Calculated properties

- SnSi4C5 (R3m): PBEsol computed electronic band gap 0.99 eV
- BiSn3Ni3 (Cm): PBE computed electronic band gap 0.00 eV
- ReTi2WS8 (Pmm2): r2SCAN+rVV10 computed electronic band gap 0.00 eV
- ordered Mg0.75Cd0.25F2 (Pmmm): PBE computed electronic band gap 4.92 eV